Simulation summary

gaseous dimanganese decacarbonyl (Mn2(CO)10), Mn atom (bonded to 5 C and Mn; one of 2 alike), isolated molecule by HSE06 ΔSCF on r2SCAN+rVV10 geometries (remark: its lab check passed, but lacked some of these elements; less sure for a transition metal in a compound) → core-level Mn 2p3/2 binding-energy shift (relative to Mn bonded to 8 C in gaseous Mn(MeCp)(CO)3) 0.71 eV